Simulation summary

Calculations on an indium vacancy defect in Ba₂InGaO₅ [No. 74] with r2SCAN with HSE06 band edges yield a PL FWHM (300 K, electron capture, initial charge -2) of 0.56 eV.

Calculations on the complex formed by an oxygen vacancy defect and an interstitial hydrogen atom in C-type Y₂O₃ with r2SCAN meta-GGA yield a trap level Et − Ev (-/2-) of 4.75 eV.